formula & space group & case & method & result \\
\hline
rutile GeO₂ & P4₂/mnm, No. 136 & (001) biaxial strain, ε = -1% & revTPSS & energy relative to the unstrained cell 6.166 meV/atom; mean in-plane stress, positive in tension -4.142 GPa \\
MoO₃ & - & two-dimensional crystal, biaxially strained in plane by +2.4% & SevenNet-0 (machine-learned potential) & energy relative to the unstrained cell 7.788 meV/atom; mean in-plane stress, positive in tension 2.555 N/m \\